- Nb2Ti3N5 in I4/mmm: PET-OMAD-S (machine-learned potential) frequency of the lowest Γ-point optical mode (negative values denote imaginary frequencies) 106.9 1/cm
- CuCoHf2Ge2 in R3m: GGA-PBEsol frequency of the lowest Γ-point optical mode (negative values denote imaginary frequencies) 97.87 1/cm
- ordered AlP0.25As0.75 in Cm: GGA-PBE frequency of the lowest Γ-point optical mode (negative values denote imaginary frequencies) 77.23 1/cm
- In5Ag2 in C2/m: GGA-PBEsol frequency of the lowest Γ-point optical mode (negative values denote imaginary frequencies) 29.55 1/cm
- NbSi3C4 in P3m1: GGA-PBEsol frequency of the lowest Γ-point optical mode (negative values denote imaginary frequencies) 88.40 1/cm
- ordered Mg0.75Zn0.25Se in R-3m: PET-MAD-S 1.6 (machine-learned potential) frequency of the lowest Γ-point optical mode (negative values denote imaginary frequencies) 46.69 1/cm
- Hf4CN2 in I4/mmm: DFT-LDA frequency of the lowest Γ-point optical mode (negative values denote imaginary frequencies) 130.3 1/cm
- PtTiSi2 in Pmn21: SevenNet-l3i5 (machine-learned potential) frequency of the lowest Γ-point optical mode (negative values denote imaginary frequencies) 86.10 1/cm
- GaInNAs in R3m: PET-MAD-S 1.6 (machine-learned potential) frequency of the lowest Γ-point optical mode (negative values denote imaginary frequencies) 76.29 1/cm
- ordered In0.8Al0.2As in I-4m2: GGA-PBEsol frequency of the lowest Γ-point optical mode (negative values denote imaginary frequencies) 35.44 1/cm
- MgSiO3 in R3c: rigid-ion Morse (force field) frequency of the lowest Γ-point optical mode (negative values denote imaginary frequencies) 200.5 1/cm
- LiSc2Ga2 in P4/mbm: PET-MAD-S 1.6 (machine-learned potential) frequency of the lowest Γ-point optical mode (negative values denote imaginary frequencies) 77.80 1/cm
- V2CaAs2 in P-3m1: PET-OMat-S (machine-learned potential) frequency of the lowest Γ-point optical mode (negative values denote imaginary frequencies) 97.84 1/cm
- Ni2GeSi in Pmn21: PET-OMat-S (machine-learned potential) frequency of the lowest Γ-point optical mode (negative values denote imaginary frequencies) 122.1 1/cm
- ZrTiSi2 in Pmn21: PET-MAD-S 1.6 (machine-learned potential) frequency of the lowest Γ-point optical mode (negative values denote imaginary frequencies) 153.5 1/cm
- In2Sc2YN5 in C2/m: MACE-MPA-0 (machine-learned potential) frequency of the lowest Γ-point optical mode (negative values denote imaginary frequencies) 109.1 1/cm
- Bi3Sr2K5 in I4/mmm: PET-OMat-S (machine-learned potential) frequency of the lowest Γ-point optical mode (negative values denote imaginary frequencies) 26.70 1/cm
- MoW2S3Se3 in Cm: MACE-MPA-0+D3(BJ) (machine-learned potential) frequency of the lowest Γ-point optical mode (negative values denote imaginary frequencies) 70.89 1/cm
- AgAuIn2O4 in P-6m2: GGA-PBEsol frequency of the lowest Γ-point optical mode (negative values denote imaginary frequencies) 31.42 1/cm
- Na2Se3 in Cmc21: GGA-PBEsol frequency of the lowest Γ-point optical mode (negative values denote imaginary frequencies) 27.47 1/cm
- ordered CdS0.6Te0.4 in I-4m2: PET-OMat-S (machine-learned potential) frequency of the lowest Γ-point optical mode (negative values denote imaginary frequencies) 29.71 1/cm
- LaNiAlSb in Pmn21: SevenNet-l3i5 (machine-learned potential) frequency of the lowest Γ-point optical mode (negative values denote imaginary frequencies) 42.18 1/cm
- Sn3PbO8 in Cmmm: GGA-PBEsol frequency of the lowest Γ-point optical mode (negative values denote imaginary frequencies) 73.29 1/cm
- ZnSiO3 in C2/m: GGA-PBEsol frequency of the lowest Γ-point optical mode (negative values denote imaginary frequencies) 108.2 1/cm
- BiSb3Se2Te4 in Pm: MACE-MPA-0+D3(BJ) (machine-learned potential) frequency of the lowest Γ-point optical mode (negative values denote imaginary frequencies) 48.26 1/cm
- Mg4AlSb in R-3m: GGA-PBEsol frequency of the lowest Γ-point optical mode (negative values denote imaginary frequencies) 64.60 1/cm
- PdIrGe2 in Pmc21: PET-OMat-S (machine-learned potential) frequency of the lowest Γ-point optical mode (negative values denote imaginary frequencies) 78.11 1/cm
- ordered AlP0.4As0.6 in Cm: PET-OMAD-S (machine-learned potential) frequency of the lowest Γ-point optical mode (negative values denote imaginary frequencies) 78.48 1/cm
- AlIn4PAs4 in R3m: GGA-PBE frequency of the lowest Γ-point optical mode (negative values denote imaginary frequencies) 32.94 1/cm
- Ni2FeMn in P4/mmm: MEAM (force field) (remark: doubtful: it relaxed to a cell whose proportions differ from the given one's by over 8%) frequency of the lowest Γ-point optical mode (negative values denote imaginary frequencies) 99.21 1/cm
- CsInI2 in P-3m1: PET-OMAD-S (machine-learned potential) frequency of the lowest Γ-point optical mode (negative values denote imaginary frequencies) 35.98 1/cm
- Zn2HgCdS4 in P3m1: Stillinger-Weber (force field) frequency of the lowest Γ-point optical mode (negative values denote imaginary frequencies) 45.48 1/cm